When Ag3Cd2AsO6 (C2/m, no. 12) ([010]–[100] shear strain: +3.6%) is calculated with LDA (VWN), the D(E) averaged from about 0.4 eV below to about 0.4 eV above EF is 0.161 states/eV per atom.